crystal; space group; case; theory; remark; result
Bi1 Sb3 Se3 Te3; R3m; -; PET-OMAD-S+D3(BJ) (machine-learned potential); -; incompressibility 48 GPa
gadolinium osmium silicide GdOs2Si2; I4/mmm; -; DFT (PBEsol); -; magnetization M 1.4 μB per atom
Li4CaHgSn2 intermetallic; R-3m; -; DFT (PBE); -; "density 4.997 g/cm^3; average nearest-neighbor distance ⟨dNN⟩ 2.838 Å; unit-cell edge length a 4.860 Å; lattice parameter c 24.66 Å; avg. NN distance at the Hg site (8 neighbors) 2.866 Å"
K1 Na1 Nb1 O6 Sb1; F-43m; biaxially strained by -1.5% in the (110) plane; DFT (PBE); -; "E_strain 6.688 meV/atom; avg. in-plane stress (+ = tension) -5.472 GPa"
iridium platinum nickel silicide Ir2PtNiSi4; Pm; under uniaxial strain of +1.2% in the [100] direction; LAK; -; "density of electronic states g(E) within roughly 0.2 eV on either side of the Fermi level 0.246 states/eV per atom; E_strain 1.897 meV/atom; uniaxial stress (+ tensile, − compressive) 3.491 GPa"
NiCu2Al3 intermetallic; P-3m1; -; DFT (PBE); -; "density of electronic states g(E) within roughly 0.2 eV on either side of the Fermi level 0.210 states/eV per atom; VRH shear modulus G 51.07 GPa; VRH Young's modulus 135.9 GPa; elastic tensor component C11 238.2 GPa; elastic tensor component C12 94.72 GPa; elastic tensor component C13 68.74 GPa"
κ-Fe3AlC; -; -; r2SCAN meta-GGA; -; average volume per atom 11 Å3/atom
Ge1 Se1 Sn2 Te2; P-3m1; biaxially strained by -0.5% in the (10-10) plane; DFT (PBE); -; average volume per atom 29 Å3/atom
jadeite (NaAlSi2O6); C2/c; +1.5% biaxial strain in the (001) plane; r2SCAN meta-GGA; -; calculated band-gap energy 6.2 eV
gallium aluminum oxide GaAlO3; Cm; under uniaxial strain of -2% in the [001] direction; DFT (PBEsol); -; "unit-cell edge length a 12.19 Å; unit-cell edge length b 2.982 Å; lattice parameter c 5.608 Å; density 4.841 g/cm^3; average nearest-neighbor distance ⟨dNN⟩ 1.821 Å; shortest Ga nearest-neighbour distance 1.818 Å"
Bi2 I3 P3 Sb2; Cm; -; DFT (PBEsol); -; E_f 0.1 eV per atom
Al1 C4 Si1 Ti6; P-6m2; -; r2SCAN meta-GGA; doubtful: it includes the strain energy of another functional's geometry; E_f -0.9 eV per atom